Formula; Symmetry; Functional; Result
VW2CN2; P3m1; DFT (LDA); volume per atom 9.5 Å3/atom
V3PbC; Pm-3m, No. 221; DFT-PBE; largest local magnetic moment (spin contribution) 0.000 Bohr magnetons